zinc-blende SiGe, Pd atom occupying a Si lattice site, an ordered alloy, charge +1, spin 1/2, about C3v symmetry, nucleus: Ge with 3 Si at 2.39 Å and 1 Pd at 2.43 Å, with the most spin / DD-PBE0 on HSE06 geometries (remark: sensitive to the k-mesh; the isotropic part lacks core polarization) / isotropic ⁷³Ge hyperfine coupling a: -40.3 MHz / axial ⁷³Ge hyperfine coupling b (A∥ = a + 2b): -12.5 MHz
Ge, Zn in an interstitial position, at the measured lattice, charge +1, spin 1/2, about Td symmetry, nucleus: Ge with 4 Ge at 2.44 to 2.45 Å, 5.02 Å from the atom with the most spin, mean of 4 alike / HSE (remark: probably depends on the cell's size; the isotropic part lacks core polarization) / isotropic ⁷³Ge hyperfine coupling a: -34.1 MHz / axial ⁷³Ge hyperfine coupling b (A∥ = a + 2b): -2.84 MHz
hexagonal La₂O₃ [#164], Ge atom occupying a La lattice site paired with a Ge atom occupying a La lattice site, charge +1, spin 1/2, about C1 symmetry, nucleus: Ge with 4 O at 1.75 to 1.79 Å, part of the defect, 3.76 Å from the atom with the most spin / DD-PBE0 on HSE06 geometries (remark: this charge is never the stable one; the isotropic part lacks core polarization) / isotropic ⁷³Ge hyperfine coupling a: -0.42 MHz / axial ⁷³Ge hyperfine coupling b (A∥ = a + 2b): -0.15 MHz
quartz-type GeO₂, Al atom occupying a Ge lattice site paired with a N atom occupying an O lattice site, charge +1, spin 1/2, about C1 symmetry, nucleus: Ge with 3 O at 1.72 to 1.77 Å and 1 N at 1.92 Å, 1.92 Å from the atom with the most spin / HSE (remark: the isotropic part lacks core polarization) / isotropic ⁷³Ge hyperfine coupling a: 10.3 MHz / axial ⁷³Ge hyperfine coupling b (A∥ = a + 2b): 0.64 MHz